Formula	Space group	Method	Result
Sc3RuIn3Ge2	P-62m	DFT (r2SCAN)	Re εr at 633 nm wavelength 14; optical dielectric constant (imaginary part, 633 nm) 19
CuAu5Zn8	I-4	DFT (r2SCAN)	width of the photon-energy range with hyperbolic dispersion 0.00 eV; mean imaginary dielectric constant ε₂ due to interband transitions at wavelengths of 800 to 2500 nm 73
Sr2Sn2N	P21/m	r²SCAN+rVV10	ratio of absorption cross-section to particle volume for a small sphere suspended in water at wavelengths of 400 to 700 nm 12 μm²/μm³; ratio of absorption cross-section to particle volume for a small sphere suspended in water at wavelengths of 700 to 1350 nm 4.1 μm²/μm³
SrCa(OH)2Br2	P3m1	DFT (r2SCAN)	ΔE(VB1–VB2) 0.00 eV
Cu2PtBr5	P1	r²SCAN+rVV10	effective electron mass at 2° to the a direction 0.24 m_0; effective electron mass at 2° to the [01−1] direction 9.5 m_0; effective electron mass at 4° to the [1−1−1] direction 18 m_0
Pd2Au2Zn5	P-1	DFT (r2SCAN)	ε2^inter(3 eV) 11; ε2^inter(5 eV) 5.3
Rb6MgCl8	Fm-3m	r²SCAN+rVV10 shifted to the HSE06 gap	long-wavelength refractive index 1.53; electronic contribution to the dielectric constant 2.33; refractive index n (λ = 589 nm) 1.54; Abbe value 51; E_onset (direct absorption, α = 1/μm) 6.00 eV; computed offset of the absorption onset above the band gap 0.11 eV
Ca2PdPt4Si3	P-4m2	DFT (r2SCAN)	zz component of the Ca electric-field-gradient tensor in its principal axis system 1.89 ×10²¹ V/m²; EFG asymmetry parameter η at the Ca site 0.05; magnitude of e²qQ/h at the Ca site 1.86 MHz; highest nuclear quadrupole resonance frequency of calcium 0.399 MHz; zz component of the Pd electric-field-gradient tensor in its principal axis system -3.10 ×10²¹ V/m²; EFG asymmetry parameter η at the Pd site 0.00
ZrTiZn4	Pmmm	DFT (r2SCAN)	antiferromagnetic ordering temperature 123 K; magnetic ordering temperature in the mean-field approximation 162 K; paramagnetic Curie–Weiss temperature 79 K; energy width of the spin-wave spectrum 142 meV; maximum magnon velocity v_max 35 km/s; min. magnon speed 19 km/s
Cs2Ce3Br8	P-1	r²SCAN+U	effective electron mass at 4° to the a direction 1.4 m_0; electron effective mass along [010] 24 m_0
AlBS3	Cmc21	r²SCAN+rVV10	energy above the convex hull 38 meV/atom; cohesion energy 4.69 eV atom⁻¹; volumetric mass density 2.66 g/cm^3
K3VO2S2	P21/c	r²SCAN shifted to the HSE06 gap	long-wavelength refractive index 1.90; electronic contribution to the dielectric constant 3.59; refractive index n (λ = 589 nm) 1.98; birefringence in the long-wavelength limit 0.117; birefringence at a wavelength of 589 nm 0.175; Abbe value 13
Pd25Ge9	P-3	DFT (r2SCAN)	resistivity–mean free path product along the worst axis 29.3 ×10⁻¹⁶ Ω m²
HfTiNi2	P21/m	DFT (r2SCAN)	single-crystal elastic constant C46 2.6 GPa
WMn2Ni9	P4/mmm	DFT (r2SCAN)	single-crystal elastic constant C11 298 GPa; single-crystal elastic constant C12 164 GPa; single-crystal elastic constant C13 163 GPa; single-crystal elastic constant C33 291 GPa; single-crystal elastic constant C44 145 GPa; single-crystal elastic constant C66 146 GPa
EuPdAl4Si2	P4/mmm	DFT (r2SCAN)	average Bader volume per Eu atom 19.4 Å3; average Bader volume per Pd atom 35.4 Å3; average Bader volume per Al atom 8.6 Å3; average Bader volume per Si atom 28.0 Å3
Y4AsTe3	I4/mmm	r²SCAN+rVV10	nearest-neighbour bond length d(Y–As) 2.78 Å; nearest-neighbour bond length d(Y–Te) 3.03 Å
Fe2Ni3Rh	Cmmm	DFT (r2SCAN)	partial DOS of Fe 3d states at EF per eV and Fe atom 0.66; partial DOS of Ni 3d states at EF per eV and Ni atom 0.44; partial DOS of Rh 4d states at EF per eV and Rh atom 0.52
Zr6Pd16Al7	Fm-3m	DFT (r2SCAN)	average QTAIM charge of Zr 1.64 e; average QTAIM charge of Pd -1.39 e; average QTAIM charge of Al 1.77 e
PbHg2TeO6	R-3	hybrid DFT (HSE06)	computed bandgap energy 2.2 eV
NiIn2PuO8	C2/m	r²SCAN+U	magnetic moment per atom 0.0 Bohr magnetons per atom
TaNb2B6	P6/mmm	DFT (r2SCAN)	unscreened free-carrier plasma energy ħω_p 8.55 eV; minimum principal-axis bare plasma energy ħω_p,min 8.44 eV; lowest plasmon excitation energy 23.46 eV; negative of the ratio of the real to the imaginary part of the permittivity at 633 nm 0.71; solar absorptance of an opaque sample 24 %; visible light transmittance of a 10 nm film 22 %
CaMg2MnH8	P-3m1	DFT (r2SCAN)	formation energy per atom -0.3 eV atom⁻¹
Sr2Mn2O5	Ima2	r²SCAN+U	paramagnetic Curie–Weiss temperature -41 K
Sr6As2PN	P21/c	r²SCAN+rVV10	energy above the convex hull 41 meV/atom; cohesion energy 3.80 eV atom⁻¹; volumetric mass density 4.02 g/cm^3
Zr5Ge2Sb	I4/mcm	DFT (r2SCAN)	D(EF) with spin-orbit interaction 0.81 per eV per atom
CaMg2Ag4Zn	R-3m	DFT (r2SCAN)	average QTAIM charge of Ca 1.40 e; average QTAIM charge of Mg 1.48 e; average QTAIM charge of Ag -1.12 e; average QTAIM charge of Zn 0.13 e
CrCoP2	Pmc21	DFT (r2SCAN)	ħω_p 1.98 eV; vF,rms 2.23 ×10⁵ m/s; ρ0λ product 30.6 ×10⁻¹⁶ Ω m²; plasma frequency along the direction where it is lowest 1.53 eV; maximum plasma energy ħω_p 2.51 eV; figure of merit ρλ along the optimal transport axis 21.1 ×10⁻¹⁶ Ω m²
KBrCl2	P21/c	r²SCAN+rVV10	average Bader volume per K atom 20.8 Å3; average Bader volume per Br atom 33.0 Å3; average Bader volume per Cl atom 31.3 Å3
Sr2SnVO6	P21/c	r²SCAN+U	average QTAIM charge of Sr 1.63 e; average QTAIM charge of Sn 2.57 e; average QTAIM charge of V 2.24 e; average QTAIM charge of O -1.34 e
Rb2Se2O7	C2/c	DFT (r2SCAN)	single-crystal elastic constant C44 8.4 GPa; single-crystal elastic constant C55 9.8 GPa; single-crystal elastic constant C66 7.2 GPa; single-crystal elastic constant C15 -4.5 GPa; single-crystal elastic constant C25 -4.8 GPa; single-crystal elastic constant C35 0.3 GPa
Cr3NiPt12	P4/mmm	DFT (r2SCAN)	average QTAIM charge of Cr 1.19 e; average QTAIM charge of Ni 0.53 e; average QTAIM charge of Pt -0.34 e